First-principles data

Crystal, Symmetry, Case, Functional, Remark, Result
silicon carbide, "P63mc, hexagonal", "copper interstitial at the (0001)-plane quadruple Shockley fault (4SSF) with stacking sequence (4,4), 4H polytype, Zhdanov numbers counted towards the Si face, charge +1, relative to its lowest site in the bulk on the polar fault's lower-energy side", r2SCAN (VASP), not checked against measurements; uncertain by about 0.01 eV from the potential step across the fault, "site energy at 0.3 Å from the fault center toward the cation face, next to 3 C 0.451 eV; relative defect energy ΔE at a site neighbouring 4 C, 2.2 Å from the fault mid-plane on the anion-face side 0.104 eV; relative energy of the site coordinated by 4 Si and 6 C atoms, 2.2 Å from the fault centre towards the cation-terminated face 1.760 eV; defect site energy at a distance of 2.8 Å from the central plane of the fault in the anion-face direction (coordination: 4 Si, 6 C) 1.697 eV; site energy at 2.8 Å from the fault center toward the cation face, next to 4 C 0.133 eV; relative defect energy ΔE at a site neighbouring 4 C, 4.7 Å from the fault mid-plane on the anion-face side 0.050 eV"
germanium, "P63/mmc, hexagonal", "interstitial He at the I3 (T2) stacking fault on (0001), charge 0, relative to its lowest site in the bulk", r2SCAN (VASP), not checked against measurements, site energy at 0.0 Å from the fault center with 6 Ge neighbors -0.006 eV; site energy at 2.9 Å from the fault center with 4 Ge neighbors 0.287 eV
aluminum, "Fm-3m, cubic", "Hf_Al at the ISF on the (111) plane, relative to its site in the bulk", PBEsol on rescaled r2SCAN geometries (VASP), not checked against measurements; the reference site may not be converged, E_site at d = 1.2 Å from the fault center (hexagonal layer) -0.140 eV; site energy at 3.5 Å from the fault center (cubic stacking) -0.062 eV
Si, Fd-3m, "Ti on Si's site at the intrinsic stacking fault on (111), charge 0, relative to its site in the bulk", HSE06 on r2SCAN geometries (VASP), not checked against measurements, E_site at d = 0.4 Å from the fault center (hexagonal layer) -0.084 eV; E_site at d = 2.8 Å from the fault center (hexagonal layer) -0.046 eV
gallium phosphide, "F-43m, cubic", "As_P at the ISF on the (111) plane, charge 0, relative to its site in the bulk", r2SCAN (VASP), not checked against measurements, "site energy E_site in hexagonal (ABA) stacking at a distance of 0.4 Å from the central plane of the fault in the anion-face direction -0.011 eV; E_site at d = 2.8 Å from the fault center (cation-face side, hexagonal layer) -0.010 eV; site energy E_site in cubic (ABC) stacking at a distance of 3.6 Å from the central plane of the fault in the anion-face direction -0.001 eV; E_site at d = 5.9 Å from the fault center (cation-face side, cubic layer) 0.000 eV; site energy E_site in cubic (ABC) stacking at a distance of 9.9 Å from the central plane of the fault in the anion-face direction 0.000 eV"
GaAs, F-43m, "Sb on Ga's site at the intrinsic stacking fault on (111), charge 0, relative to its site in the bulk", PBEsol on rescaled r2SCAN geometries (VASP), not checked against measurements, "E_site at d = 0.4 Å from the fault center (cation-face side, hexagonal layer) -0.252 eV; site energy E_site in hexagonal (ABA) stacking at a distance of 2.9 Å from the central plane of the fault in the anion-face direction -0.051 eV"